- PdCo₃Hf₈ in C222: r²SCAN density of states at the Fermi energy 0.62 per eV per atom
- AlIn₄Hf₅ in P4/mmm: r²SCAN total DOS at the Fermi energy calculated with SOC 0.57 per eV per atom
- TbOCl in P4/nmm: r²SCAN mean Bader atomic volume of terbium 14.4 Å³, mean Bader atomic volume of oxygen 11.9 Å³, mean Bader atomic volume of chlorine 24.6 Å³
- Zn₃Rh₂Ba in P6/mmm: r²SCAN interband contribution to ε2 at 3 eV 12, interband contribution to ε2 at 5 eV 5.8